| Crystal | Symmetry | System | Method | Remark | Result |
|---|---|---|---|---|---|
| (10-10) La6RhSn2 surface | #189 | 22.0 Å film | DFT (PBEsol) | - | WF 2.66 eV |
| AuCu6Sn5 | #6 | Ge_{Sn} center (site 4 of 5), 1 in 10 | DFT (PBEsol) | - | DOS near E_F (about ±0.4 eV) 0.326 states/eV per atom |
| W7Ag | Cmmm | - | rev-vdW-DF2 | - | DOS near E_F (about ±0.2 eV) 0.494 states/eV per atom |
| Ta2Si | #140 | - | MS-PBEl | - | DOS near E_F (about ±0.4 eV) 0.578 states/eV per atom |
| TiTa3W2N6 | P3m1 | neutral W vacancy (site 1 of 2), 48-atom cell | DFT (r2SCAN) | - | DOS near E_F (about ±0.4 eV) 0.227 states/eV per atom; spin polarisation in the vicinity of the Fermi level -27.21 %; total magnetization of the cell 2.705 μB; largest on-site spin moment 0.387 μB |
| SrPdF5 | C2/c | - | hybrid DFT (HSE06) | doubtful: a missing or small moment may come from starting with too little spin, or none | theoretical largest energy gap near the Fermi level 1.109 eV; theoretical highest occupied to lowest unoccupied eigenvalue gap 0.000 eV |
| (110) TiRhAs surface | #216 | 4.1 Å film | SCAN+rVV10 | - | VBM depth below vacuum 4.28 eV |
| TiFeCuAl | #216 | Cu_{Ti}^{0} center, 32-atom cell | hybrid DFT (HSE06) | - | DOS near E_F (about ±0.4 eV) 0.320 states/eV per atom; spin polarisation in the vicinity of the Fermi level 2.52 %; total magnetization of the cell 13.41 μB; largest on-site spin moment 2.689 μB |
| ScAg2Sb | P4/mmm | neutral Sb vacancy, 32-atom cell | DFT (r2SCAN) | - | DOS near E_F (about ±0.4 eV) 0.394 states/eV per atom |
| (100) K3H2F surface | #71 | 5.8 Å film | hybrid DFT (HSE06) | - | electron affinity (EA) 0.69 eV |
| ordered HfS1.6Se0.4 | #12 | 2D form, 1 layer | rVV10 | - | electron affinity (EA) 5.16 eV |
| (100) Hf2PdGe2 surface | #127 | 6.5 Å film | PET-MAD-S 1.6 (machine-learned potential) | - | specific surface energy 1.92 J m-2 |
| (110) Sc2IrCo surface | #225 | 4.4 Å film | DFT (r2SCAN) | - | WF 3.64 eV |
| ordered Rb0.5Li0.5HBrCl | #5 | - | DFT (r2SCAN) | - | compression modulus 13 GPa |
| (100) NaBaAgSnSe4 surface | #82 | 11.1 Å film | optB88-vdW | - | theoretical minimum direct band gap 1.328 eV |
| Zr6C5O | #12 | - | HISS | - | theoretical E_gap 0.00 eV |
| Ni6In2C | #225 | - | hybrid DFT (HSE06) | - | DOS near E_F (about ±0.4 eV) 0.370 states/eV per atom |
| (110) Sc5ZrAu4 surface | #123 | 4.7 Å film | DFT (r2SCAN) | - | average nearest-neighbor distance 2.774 Å; geometric slab thickness excluding atomic radii 2.377 Å; smallest interatomic separation 2.736 Å |
| YGe | C2/c | neutral Ge-on-Y antisite, 32-atom cell | DFT (r2SCAN) | - | DOS near E_F (about ±0.4 eV) 0.506 states/eV per atom |
| La3MoW2N6 | #12 | - | DFT (r2SCAN) | - | Debye temperature Θ_D from the average sound velocity 491.5 K |
| FeGa | #166 | Zn_{Ga} center (site 3 of 3), 1 in 13 | DFT (PBEsol) | - | DOS near E_F (about ±0.4 eV) 0.749 states/eV per atom; spin polarisation in the vicinity of the Fermi level -30.40 %; total magnetization of the cell 23.14 μB; largest on-site spin moment 2.112 μB |
| Sc3Cu2Al7 | #12 | Sn_{Al} center (6-fold site), 1 in 21 | optB86b-vdW | doubtful: it includes the strain energy of another functional's geometry | ΔE_sub 0.67 eV |
| (110) Pt3PdNi4 surface | #99 | 5.7 Å film | hybrid DFT (HSE06) | doubtful: the cells may be in different spin or electronic states, so their differences needn't come from the stated change | magnetization M 0.75 Bohr magnetons per atom |
| RhPt2Zn | #139 | - | hybrid DFT (HSE06) | doubtful: it includes the strain energy of another functional's geometry | E_form -0.40 eV per atom |